Calculated properties

Compound; Space group; Functional; Elastic tensor component C44 [GPa]; Elastic tensor component C55 [GPa]; Elastic tensor component C66 [GPa]; Elastic tensor component C14 [GPa]; Elastic tensor component C15 [GPa]; Elastic tensor component C16 [GPa]
BaY2Si2O7F2; P-1, no. 2; DFT (r2SCAN); 53.9; 80.9; 50.0; -5.6; -4.7; -28.4